Tm-Ni-Al compound TmNiAl in P$\bar{6}$2m / DFT (r2SCAN) / states at the Fermi level per eV per atom of its element (Tm 5d) 0.77 / states at the Fermi level per eV per atom of its element (Ni 3d) 0.47 / states at the Fermi level per eV per atom of its element (Al 3p) 0.61
CaPd5As2 in Immm / DFT (r2SCAN) / states at the Fermi level per eV per atom of its element (Ca 3d) 0.33 / states at the Fermi level per eV per atom of its element (Pd 4d) 0.52 / states at the Fermi level per eV per atom of its element (As 4s) 0.030 / states at the Fermi level per eV per atom of its element (As 4p) 0.76